| formula | symmetry | case | method | remark | surface energy [J/m2] | experiment |
|---|---|---|---|---|---|---|
| layered perovskite TiLaKO4 | - | (100) slab, 9.5 Å film | MACE-MPA-0+D3(BJ) (machine-learned potential) | - | 1.1 | - |
| Al3Cu2Ag | P2/m | (110) slab, 7.1 Å film | PBEsol | - | 0.8 | - |
| gold (Au) | Im-3m | (001) slab, 11.6 Å film | PET-MAD-S 1.6 (machine-learned potential) | - | 1.2 | Au (Fm-3m): mean surface energy = 1.39 J/m² (at the melting point) |
| LiGe | I41/amd | (001) slab, 22.9 Å film | PET-OMat-S (machine-learned potential) | - | 0.4 | - |
| InNi2Zr2 | P4/mbm | (100) slab, 7.1 Å film | MACE-MPA-0 (machine-learned potential) | - | 1.7 | - |
| HfTi2CN2 | Immm | (010) slab, 6.6 Å film | r²SCAN | - | 1.5 | - |
| C40 tantalum disilicide | - | (0001) slab, 8.8 Å film | PBEsol | doubtful: it includes the strain energy of another functional's geometry | 2.6 | - |
| NbTaCN | R3m | (11-20) slab, 4.7 Å film | PBEsol | - | 3.1 | - |